Computed values

PBEsol predicts that a neutral Ge vacancy (3-fold site) in Sr2Au2Ge3 [P21/m] (28-atom cell, from the pure elements) has a defect formation energy of 1.09 eV. r2SCAN gives a neutral Se vacancy (site 1 of 2) in Cd4SSe3 [C2/m] (32-atom cell, from the pure elements) a defect formation energy of 2.31 eV.